Ru(chd)(CO) adsorbed on Al/Ru-terminated RuAl(110) (chd: 1,3-cyclohexadiene) was studied in rev-vdW-DF2 (remark: this method missed its lab check), where its reaction energy to form it from solid ruthenium and gaseous CH$_4$, H$_2$O and H$_2$ equals 6.31 eV.
InGaZnO$_4$ (space group R3m) with 6.25% W substitution on the Zn sublattice (7.7×10²⁰ cm⁻³) (crystal with Ga layers distinct from Zn layers, charge-neutral ordered dopants, undoped r2SCAN cell, 3m dopant site) was studied in r²SCAN (remark: not checked against measurements), where its direction-averaged linear strain of the lattice at zero stress equals 0.363 %, its c-axis lattice strain upon cell relaxation equals 0.473 %, its fractional change in lattice spacing normal to c if the supercell were relaxed equals 0.308 %, its fractional lattice constant change divided by dopant number density equals 4.73 Å³ and its calculated ΔE$_g$ from dopant-induced strain only equals -0.045 eV.
Helium diffusing interstitially in titanium (space group P6$_3$/mmc, no. 194) (in the (001) plane, where transport is slowest) was studied in r2SCAN + harmonic transition-state theory (remark: not checked against measurements), where its base-10 logarithm of the diffusivity D (m²/s) at 100 °C equals -10.0, its base-10 logarithm of the diffusivity D (m²/s) at 400 °C equals -8.1, its base-10 logarithm of the diffusivity D (m²/s) at 800 °C equals -7.3, its diffusion E$_a$ (local Arrhenius slope, 400 °C) equals 0.31 eV and its log₁₀ of the diffusivity prefactor in m²/s at 400 °C equals -5.8.
Within RPBE//rev-vdW-DF2, the reaction Al(CH3)* → Al* + CH3* on Al-terminated D023-ZrAl3(110) is found to have an activation barrier relative to the adsorbed reactant of 0.91 eV.
Within GGA-PBEsol, the band of the umbrella of CH3 bonded to Si (3 modes per cell) at the reacting site before the step O-SiMe3* + SiH2(NEt2)2 → O-SiH2(NEt2)* + SiMe3(NEt2) (earlier: SiMe3(NMe2) binds at O-H and loses NMe2 as HNMe2) on hydroxylated α-cristobalite SiO$_2$(101) (single silanols, 4.9 OH/nm²) (lateral cell size 1.6 nm²) (remark: not checked against measurements; rough, from few k-points) is found to have an I$_{IR}$ per cell (in-plane, x + y) of 97 km/mol.
A germanium–silicon defect pair (Ge$_\text{Y}$–Si$_\text{Y}$) in C-type yttria (charge +1, spin 1/2, on the Y site with 6 O at a mean 2.28 Å and the Y site with 6 O at a mean 2.28 Å, about C1 symmetry, nucleus: O with 3 Y at 2.17 to 2.24 Å, 2.59 Å from the atom with the most spin, the higher in isotropic coupling's size of 2 such) was studied in HSE06 (remark: this charge is never the stable one), where its ¹⁷O Fermi contact term equals -44.7 MHz, its anisotropic part b of the ¹⁷O hyperfine interaction (A∥ = a$_{iso}$ + 2b) equals -11.0 MHz, its ¹⁷O quadrupolar coupling constant C$_Q$ equals -2.05 MHz, its asymmetry parameter of the electric-field-gradient (EFG) tensor equals 0.10, its spin density integrated over the atom's Voronoi cell equals 0.082 electrons and its PAW-sphere s spin population of the atom equals 0.005 electrons.
a shorted metal-ferroelectric-metal structure of Pca2_1 HfO$_2$(001) with Ti-terminated TiN(111) as top and bottom electrodes (8 cation planes thick, rock-salt TiN strained to fit the film, abrupt single-domain model, polarization counted from cubic fluorite, with 1/2 F added for each outermost cation at its top interface, at the top electrode) was studied in TASK on r2SCAN+rVV10 geometries (remark: the same calculation in r2SCAN+rVV10 missed its lab check; includes any change in the interface's bonding), where its change in the interfacial barrier E$_C$ − E$_F$ on ferroelectric switching (P away from minus toward the electrode) equals 0.62 eV.
A titanium–yttrium defect pair (Ti$_\text{Al}$–Y$_\text{Al}$) in aluminum nitride (charge -1, spin 1, about Cs symmetry, nucleus: Al with 4 N at 1.85 to 1.92 Å, 2.87 Å from the atom with the most spin, mean of 2 alike) was studied in DD-PBE0 on HSE06 geometries, where its ²⁷Al nuclear quadrupole coupling constant (NQCC) equals 1.87 MHz and its spin density integrated over the atom's Voronoi cell equals 0.020 electrons.
Within HSE06 on r2SCAN geometries, a Ga atom (bonded to 4 O; 3.51 Å from the defect) at an O vacancy (charge +2; the missing O was bonded to 1 Ga and 3 Zn; nearest metals Zn at 2.1 Å, Zn at 2.3 Å, Ga at 2.9 Å, Zn at 2.9 Å and Zn at 3.4 Å) in amorphous In-Ga-Zn-O (In:Ga:Zn = 1:1:2) (remark: such values missed their lab check; a learned potential made the glass) is found to have a ⁷¹Ga quadrupole coupling C_Q (eQV_zz/h) of 8.4 MHz.
An N atom (bonded to 2 C and Ti; one of 2 alike) of intact adsorbed Ti(NMe2)4 on clean ($\bar{1}$11) face of ZrO$_2$ in the monoclinic phase (θ = 0.75 nm⁻²) was studied in r2SCAN ΔSCF on r2SCAN+rVV10 geometries (remark: not checked against measurements), where its N 1s BE shift (ref. N bonded to 2 C and Ti in TDMAT gas) equals -0.38 eV, its initial-state part of the N 1s shift (relative to N bonded to 2 C and Ti in gaseous Ti(NMe2)4) equals 0.74 eV and its final-state (screening) part of the N 1s shift (relative to N bonded to 2 C and Ti in gaseous Ti(NMe2)4) equals -1.12 eV.
(111) cleavage through a layer of substitutional Ca on Rh sites in rhodium metal (space group Fm$\bar{3}$m, no. 225) (Ca coverage 4.0 atoms nm⁻² or 1 per 4 primitive 1×1 cells, no net cell charge, cleavage through a 2.19 Å interlayer gap) was studied in PBEsol on rescaled r2SCAN geometries (remark: the same calculation in r2SCAN missed its lab check; may be of another magnetic state), where its change in relaxed work of separation per Ca atom (bulk-to-surface segregation energy, negative if embrittling) equals -2.01 eV and its relative change in relaxed W$_{sep}$ vs. the pure crystal equals -26.5 %.
An O atom (bonded to 3 Ga; 2.62 Å from the defect) at interstitial H (charge -1; as a hydroxyl; nearest metals Zn at 2.5 Å, Ga at 2.5 Å, Zn at 2.6 Å, Ga at 2.8 Å and Ga at 3.0 Å) in amorphous Ga-Zn-O with Ga:Zn = 5:1 was studied in LAK on r2SCAN geometries (remark: such values missed their lab check; a learned potential made the glass; metals trap two of the electrons), where its C_Q (e²qQ/h) of ¹⁷O equals 4.80 MHz.
polar orthorhombic (Pca21) HfO2 with Y on 12.5% of the cation sites and compensating vacancies on 3.12% of the O sites, with the dopants filling adjacent cation planes in turn, normal to the polar phase's b axis (stress-free, Hf28Y4O62 cell, uniform polarization reversal with oxygen crossing the cation planes, through Pbcm) was studied in r²SCAN (remark: not checked against measurements), where its polarization reversal barrier equals 174.6 meV per formula unit, its end-point energy difference of the switching path (final minus initial) at fixed dopant arrangement equals 15.9 meV per formula unit and its switched charge density along c divided by two (P$_s$) equals 70.0 μC/cm².
gaseous Rh(PH2)Cl2 was studied in PW6B95-D3(BJ)//ωB97X-D3(BJ) (remark: the singlet is spin-contaminated, so the true gap may be twice this), where its E(singlet) − E(triplet) equals 14.3 kJ/mol.
Within rev-vdW-DF2, solid tungsten formation via WCl$_5$(g) + 5/2 SiH$_4$(g) → W(s) + 5/2 SiCl$_2$(g) + 5 H$_2$(g) (remark: this method missed its lab check, putting depositions too far uphill) is found to have an electronic energy of reaction of 0.21 eV, a free energy of reaction, ΔG$_r$, at 200 °C and a partial pressure of 1 bar for each gas of -2.49 eV, a free energy of reaction, ΔG$_r$, at 300 °C and a partial pressure of 1 bar for each gas of -3.00 eV and a free energy of reaction, ΔG$_r$, at 400 °C and a partial pressure of 1 bar for each gas of -3.51 eV.
Within transition-state theory on RPBE with PBEsol's prefactor, a single H atom adsorbed on Ir(110) (remark: the same calculation in r2SCAN+rVV10 missed its lab check on barriers) is found to have a jump rate per path along the easiest diffusion direction at 25 °C of 1.4e+11 s⁻¹ and a jump rate per path along the easiest diffusion direction at 100 °C of 3.7e+11 s⁻¹.
Within r²SCAN, an interstitial W atom in OSG (SiCOH) with two methyl groups per three Si atoms (charge +2 e, most stable site in each amorphous cell, cell-averaged) (remark: the glass is a bond-switching model) is found to have a net Bader charge of W of 1.93 e and a total magnetization of 2 Bohr magnetons.
An O atom (bonded to 3 Ga; 3.22 Å from the defect) at an O vacancy holding one H (charge +1; as H on metal; the missing O was bonded to 3 Ga; nearest metals Ga at 1.9 Å, Ga at 2.1 Å, Ga at 2.4 Å, Ga at 3.4 Å and Ga at 3.6 Å) in amorphous In-Ga-O with In:Ga = 1:5 was studied in HSE06 on r2SCAN geometries (remark: such values missed their lab check; a learned potential made the glass; includes a lasting rearrangement of the glass), where its C_Q (e²qQ/h) of ¹⁷O equals 3.86 MHz.
Within rev-vdW-DF2, an ordered monolayer of the phosphonic acid C8H19O3P (R-PO(OH)2 → RPO3H* + H*, R = octyl, H* on a surface anion) on bare rutile GeO2(110) (4.2 molecules per nm², 3 per cell) (remark: this kind of calculation missed its lab check; sensitive to the slab's thickness; not every molecule is bonded to the surface; a proton has passed between the heads, so the equation gives their average form) is found to have a z$_{max}$(molecules) − z$_{max}$(uncoated surface), excluding H atoms of 10.2 Å.
The reaction 1/2 Cl2(g) → Cl(surface) on Cl-passivated Ge(111) slab, one Cl per top Ge atom, with 4.8 Cl per square nanometre adsorbed on it (lateral cell area of 1.25 nm²) was studied in HSE06//r2SCAN+rVV10 (remark: r2SCAN+rVV10 missed its lab check on metals; a rebuilt layer, which a real surface needn't reach), where its avg. reaction energy, zero to current coverage equals -0.88 eV and its mean energy change of the reaction on going from 3.2 nm⁻² to this coverage equals -1.54 eV.
Within r²SCAN, a chlorine dopant on an arsenic site in zinc blende boron arsenide (in the q = +2 charge state) (remark: rough, as an atom is too loosely held to be harmonic) is found to have a minimum principal value of the onsite force-constant tensor Φ$_{ii}$ of the chlorine atom of 3.5 eV/Å², a Cl self-force constant in the principal direction of intermediate stiffness of 4.1 eV/Å² and an on-site force constant of Cl along the stiffest direction of 4.3 eV/Å².
A Mo atom (bonded to 4 N, and to 2 O of the surface) of intact adsorbed Mo(NtBu)2(NMe2)2 on hydroxylated monoclinic HfO$_2$($\bar{1}$11) surface (2.3 terminal OH/nm², 2.3 bridging OH/nm²) (θ = 0.57 nm⁻²) was studied in PBEsol ΔSCF on r2SCAN+rVV10 geometries (remark: its lab check passed, but had no case like this; its calibration, in a metal, may not carry over; less sure for a transition metal in a compound), where its Mo 3d5/2 core ionization energy (relative to the vacuum level of the surface with no adsorbate, calibrated using one experimental peak) equals 235.03 eV.
Within LAK on r2SCAN geometries, an O atom (bonded to 2 Ga and 1 Zn; 2.61 Å from the defect) at an O vacancy holding one H (charge -1; as H on metal; the missing O was bonded to 3 Ga; nearest metals Ga at 1.6 Å, Ga at 1.7 Å, Ga at 2.2 Å, Zn at 3.3 Å and Ga at 3.5 Å) in amorphous Ga-Zn-O with Ga:Zn = 2:1 (remark: such values missed their lab check; a learned potential made the glass; metals trap two of the electrons) is found to have a C_Q (e²qQ/h) of ¹⁷O of 5.37 MHz.
Within r²SCAN, a pair of substitutional manganese (replacing ruthenium) and interstitial oxygen atoms in ruthenium (space group P6$_3$/mmc, no. 194) (96-site supercell, pair separation 3.22 Å, 2 common host neighbors, O coordinated by 4 Ru) is found to have a change in total relaxation volume on association of the two defects of 0.0 Å³, a maximum displacement d$_{max}$ of the host atoms of 0.38 Å, a Mn Bader charge of 0.67 e, a closest Mn-Ru contact of 2.63 Å, an offset Δr(Mn) from the lattice site of 0.02 Å and an O Bader charge of -0.96 e.
Within PBEsol on r2SCAN geometries, chromium diffusing interstitially in molybdenum monocarbide (space group P$\bar{6}$m2, no. 187) (remark: not checked against measurements) is found to have a migration barrier within the (001) plane of 1.66 eV, an E$_m$ (3D), upper bound of 3.23 eV and a dissolution energy of Cr at the rate-limiting saddle point (reference: bulk chromium) of 7.94 eV.
the Ge-H cleavage reaction between F⁻(aq) and the GeH$_2$(SiH$_3$)-H cluster model of SiGe (adduct-free direct pathway, 1 M etchant, 3 added explicit waters) was studied in ωB97M-V/C-PCM//B3LYP-D4 (remark: this method missed its lab check), where its Gibbs energy of the transition state relative to the separated reactants (Ge-F forms, Ge-O forms, Ge-H breaks and H transfer, 25 °C) equals 166.2 kJ/mol.
The reaction Si-H + H2S → Si-SH + H2 of one molecule with one Si-H bond in amorphous H$_{12}$Si$_{108}$ (a-Si:H, 10 at.% H) (at one typical 1.49 Å bond, attacked Si bonded to 1 H and 3 Si, leaving H bonded to 1 Si) was studied in r2SCAN+rVV10 (remark: barely checked against measurements; a learned potential made the glass; other bonds change too; probably about 0.2 eV too low, to judge by coupled cluster on molecules; includes the molecule's move from another atom, where it may react more easily), where its E$_{TS}$ − E(lowest state of the molecule beside the bond) equals 0.54 eV.
Within r²SCAN, a freestanding nanowire (growth direction [110], diameter 0.79 nm) of tantalum carbide (space group Fm$\bar{3}$m, no. 225) (14 atoms/cell, cell formula Ta$_7$C$_7$, 300 K, I ∥ wire axis, site-projected within atomic spheres) (remark: magnetic here, unlike the bulk, perhaps spuriously; functionals differ widely on its moments; another spin state competes) is found to have a fraction of the ballistic conductance carried by undercoordinated atoms of 90.0 %.
a superlattice of alternating (001) layers of perovskite SrTiO$_3$ and SrZrO$_3$ (3:1 layering, zero stress, Pc, pc axes labelled a ≤ b) was studied in GGA-PBEsol (remark: not checked against measurements), where its lattice constant a equals 3.949 Å, its b lattice parameter equals 3.949 Å, its unit-cell dimension c equals 3.940 Å, its V/f.u. equals 61.43 Å³, its ⟨B–X–B⟩ angle (B = octahedral cation, X = bridging anion) equals 166.0 ° and its largest deviation of α, β or γ from 90° equals 0.1 °.
An ordered monolayer of the thiol C10H5F17S (R-SH → RS* + H*, R = 1H,1H,2H,2H-perfluorodecyl, H* on a surface anion) on bare rutile TiO$_2$(110) (2.09 × 10¹⁴ molecules/cm², 2 per cell) was studied in rev-vdW-DF2 (remark: not checked against measurements; sensitive to the slab's thickness), where its energy change per molecule on reaction of the gas with the uncoated surface (negative if energy is released) equals -1.59 eV and its area-normalized reaction energy with respect to the uncoated substrate and the vapor (negative values favorable) equals -3.3 eV/nm².
Vacancy-mediated migration of iridium in rhenium (space group P6$_3$/mmc, no. 194) (occupying the Re lattice site, associated with a missing Re atom) was studied in r²SCAN, where its q$_{Bader}$(Ir) at the transition state equals -0.66 e, its Ir magnetic moment at the saddle point equals 0 Bohr magnetons, its saddle-point relaxation volume equals -2.7 Å³ and its shortest Ir–Re separation in the transition-state geometry equals 2.55 Å.
Within r²SCAN, an O atom (bonded to 4 In; 2.94 Å from the defect) at an O vacancy holding two H (charge 0; as two H on metals; the missing O was bonded to 1 In and 2 Zn; nearest metals Zn at 2.0 Å, In at 2.1 Å, Zn at 2.3 Å, In at 3.4 Å and In at 3.4 Å) in amorphous In-Zn-O with In:Zn = 2:1 (remark: such values missed their lab check; a learned potential made the glass) is found to have a C_Q (e²qQ/h) of ¹⁷O of 2.19 MHz and an EFG tensor asymmetry of 0.18.